First-principles data

[HSE06 on r2SCAN geometries] C-substituted InAs (F-43m, As-site dopant fraction 6.25%, dopant concentration 1.1×10²¹ cm⁻³), neutral dopants in a periodic supercell, lattice constants fixed at the undoped r2SCAN+rVV10 values, without SOC (remark: this method missed its lab check): computed change in the band gap (undoped host with as many holes in jellium) = -0.011 eV, rise of the absorption edge (undoped host with as many holes in jellium) = 0.585 eV, optical effective mass (undoped host with as many holes in jellium) = 0.478 m_e, unscreened plasma energy (undoped host with as many holes in jellium) = 1.79 eV
[DFT (r2SCAN)] Si3Ge (P-4m2) with Al on 2.08% of the Si sites (7.5×10²⁰ cm⁻³), ordered alloy, periodic array of neutral dopants, site beside 2 Si and 2 Ge, at the undoped r2SCAN lattice, site symmetry mm2, no spin-orbit coupling (remark: the same calculation in HSE06 missed its lab check; another form is close in energy, and other methods may prefer it): computed change in the band gap (undoped host with as many holes in jellium) = 0.016 eV, optical effective mass (undoped host with as many holes in jellium) = 0.345 m_e, unscreened plasma energy (undoped host with as many holes in jellium) = 1.74 eV
[HSE06 on r2SCAN geometries] GaN (P63mc) with O on 2.08% of the N sites (9.2×10²⁰ cm⁻³), periodic array of neutral dopants, at the undoped r2SCAN lattice, no spin-orbit coupling (remark: this method missed its lab check): computed change in the band gap (undoped host with as many electrons in jellium) = -0.102 eV, rise of the absorption edge (undoped host with as many electrons in jellium) = 1.250 eV, optical effective mass (undoped host with as many electrons in jellium) = 0.399 m_e, unscreened plasma energy (undoped host with as many electrons in jellium) = 1.78 eV
[HSE06 on r2SCAN geometries] F-43m SiGe containing 7.3×10²⁰ cm⁻³ of Ga_Si defects (3.12% of Si sites), atomically ordered alloy, neutral dopants on a regular lattice, r2SCAN cell of the dopant-free crystal, SOC off (remark: this method missed its lab check): computed change in the band gap (undoped host with as many holes in jellium) = -0.006 eV, optical effective mass (undoped host with as many holes in jellium) = 0.321 m_e, unscreened plasma energy (undoped host with as many holes in jellium) = 1.77 eV
[TASK on r2SCAN geometries] F-43m GaAs containing 8.1×10²⁰ cm⁻³ of Cd_Ga defects (3.7% of Ga sites), periodically repeated neutral dopants, lattice constants fixed at the undoped r2SCAN values, no SOC (remark: the same calculation in HSE06 missed its lab check): computed change in the band gap (undoped host with as many holes in jellium) = 0.009 eV, rise of the absorption edge (undoped host with as many holes in jellium) = 0.473 eV, optical effective mass (undoped host with as many holes in jellium) = 0.406 m_e, unscreened plasma energy (undoped host with as many holes in jellium) = 1.66 eV
[LAK on r2SCAN geometries] heavily doped Si (Fd-3m) with Te substituting for 1.85% of the host atoms (9.2×10²⁰ cm⁻³), periodically repeated neutral dopants, lattice constants fixed at the undoped r2SCAN values, no SOC (remark: the same calculation in HSE06 missed its lab check): computed change in the band gap (undoped host with as many electrons in jellium) = -0.011 eV, optical effective mass (undoped host with as many electrons in jellium) = 0.389 m_e, unscreened plasma energy (undoped host with as many electrons in jellium) = 2.55 eV
[TASK on r2SCAN geometries] c-Ge (Fd-3m) containing 1.4×10²¹ Ga atoms per cm³ on lattice sites (3.12 at.%), periodic charge-neutral doping, pristine r2SCAN lattice constants, SOC not included, using the L-valley conduction band edge (remark: the same calculation in HSE06 missed its lab check; the band edge that is followed isn't the host's outermost in this method): computed change in the band gap (undoped host with as many holes in jellium) = 0.017 eV
[DFT (r2SCAN)] F-substituted SnO₂ (P42/mnm, O-site dopant fraction x = 2.08%, N_F = 1.1×10²¹ cm⁻³), periodically repeated neutral dopants, lattice constants fixed at the undoped r2SCAN values, no SOC (remark: the same calculation in HSE06 missed its lab check): computed change in the band gap (undoped host with as many electrons in jellium) = -0.007 eV, rise of the absorption edge (undoped host with as many electrons in jellium) = 1.483 eV, optical effective mass (undoped host with as many electrons in jellium) = 0.405 m_e, unscreened plasma energy (undoped host with as many electrons in jellium) = 1.98 eV
[LAK on r2SCAN geometries] In₂O₃ (space group Ia-3) with 6.25% of the In atoms replaced by W (1.9×10²¹ cm⁻³), neutral dopant in a periodic supercell, site coordinated by 6 O, undoped r2SCAN lattice parameters, site symmetry 2, without SOC (remark: the same calculation in HSE06 missed its lab check; another form is close in energy, and other methods may prefer it): computed change in the band gap (undoped host with as many electrons in jellium) = -0.014 eV, rise of the absorption edge (undoped host with as many electrons in jellium) = 1.671 eV, optical effective mass (undoped host with as many electrons in jellium) = 0.462 m_e, unscreened plasma energy (undoped host with as many electrons in jellium) = 2.39 eV
[TASK on r2SCAN+rVV10 geometries] 2H-WS₂ (space group P63/mmc) with P replacing 1% of the S atoms (3.7×10²⁰ cm⁻³), bulk layered material, ordered neutral dopants, lattice constants fixed at pristine r2SCAN+rVV10 values, SOC neglected (remark: the same calculation in HSE06 missed its lab check): computed change in the band gap (undoped host with as many holes in jellium) = 0.003 eV, optical effective mass (undoped host with as many holes in jellium) = 0.686 m_e, unscreened plasma energy (undoped host with as many holes in jellium) = 0.859 eV
[LAK on r2SCAN geometries] Ta-doped InGaZnO₄ (R3m, 6.25% of Ga sites, 7.7×10²⁰ cm⁻³), layered Ga/Zn ordering, periodically repeated neutral impurities, r2SCAN lattice of the pure host crystal, spin-orbit coupling not included (remark: the same calculation in HSE06 missed its lab check): computed change in the band gap (undoped host with as many electrons in jellium) = 0.020 eV, rise of the absorption edge (undoped host with as many electrons in jellium) = 1.433 eV, optical effective mass (undoped host with as many electrons in jellium) = 0.496 m_e, unscreened plasma energy (undoped host with as many electrons in jellium) = 2.06 eV
[DFT (r2SCAN)] In-doped Si₃Ge (P-4m2, 1.56% of Ge sites substituted, 1.9×10²⁰ cm⁻³), atomically ordered alloy, neutral dopants on a regular lattice, r2SCAN cell of the dopant-free crystal, SOC off (remark: the same calculation in HSE06 missed its lab check): computed change in the band gap (undoped host with as many holes in jellium) = 0.004 eV, optical effective mass (undoped host with as many holes in jellium) = 0.315 m_e, unscreened plasma energy (undoped host with as many holes in jellium) = 0.908 eV